{"formula": "Al3Li", "sg": "Pm-3m", "case": "randomly placed Li vacancies, 5.8 per 100 lattice sites, or 23% of the Li sites", "xc": "PBEsol", "shortest distance from Li to the nearest Li [Å]": 3.92, "shortest distance from Li to the nearest Al [Å]": 2.78, "shortest distance from Al to the nearest Al [Å]": 2.72}